According to PET-MAD-S 1.6 (machine-learned potential), ZnSnSb2 in I-42d, no. 122 (+2.4% uniaxial strain along [110]) has a volume of 31.8 Å³/atom.
At the r2SCAN meta-GGA level, AuAgC4N4 in P2/c, no. 13 shows a calculated smallest direct gap of 2.937 eV.
At the r2SCAN meta-GGA level, Ir2Pb5 in C2/c, no. 15 (on the lattice of Ir2In5) shows a mean distance to the nearest neighbour of 2.724 Å and a mean distance from the Pb site to its first shell of neighbours of 3.062 Å.
At the rev-vdW-DF2 level, SrBi2S4 in R-3m, no. 166 (R-3m order with 20% unlike pairs) shows a formation energy of -0.82 eV/atom.
According to GGA-PBEsol, ScLiHfSe4 in Imma, no. 74 has a calculated smallest direct gap of 0.682 eV.
According to r2SCAN meta-GGA, CuAu-ordered CuInS2 in P-4m2 has a median energy of the optical transitions of 4.549 eV.
According to GGA-PBEsol, Mn2CoAl3 in P4/mmm, no. 123 (+3% biaxial strain in the (001) plane) has a lattice constant a of 2.850 Å, a lattice constant c of 8.981 Å, a density of 5.685 g/cm³, a mean distance to the nearest neighbour of 2.494 Å, a shortest distance from Mn to its first shell of neighbours of 2.538 Å and a longest distance from Mn to its first shell of neighbours of 2.850 Å.
At the rVV10 level, VPt2Se5Te in P3m1 shows a volume of 22.7 Å³/atom.
At the PBEsol+SOC level, Co2CuAl4 in C2/m, no. 12 shows a magnetic moment of 0.19 μB/atom.
At the TM level, FePb2SeTe2 in C2/m shows a magnetic moment of 0.00 μB/atom.
According to DFT-LDA, BaAgCl6 in R-3m, no. 166 has a density of states within about 0.2 eV of the Fermi level of 0.451 states/eV per atom.
At the r²SCAN+rVV10 level, stannite-type CuMn2InSe4 in I-42m (+1% uniaxial strain along [110]) shows a volume of 24.4 Å³/atom.
At the MACE-MPA-0 (machine-learned potential) level, C2H6Zn in P2_1/c, no. 14 (remark: doubtful: it includes the strain energy of another functional's geometry) shows a formation energy of -0.16 eV/atom.
At the PET-OMat-S (machine-learned potential) level, Zr2IrNi3 in R-3m (remark: without LO-TO splitting) shows a highest zone-center phonon of 325 cm-1.
According to MACE-MPA-0 (machine-learned potential), Ta2Si in I4/mcm, no. 140 (+0.8% uniaxial strain along [110]) has an energy relative to the unstrained cell of 1.025 meV/atom and a uniaxial stress, positive in tension of 2.528 GPa.
At the r²SCAN+D3(BJ) level, NbMoSe4 in P-3m1 shows a volume of 21.3 Å³/atom.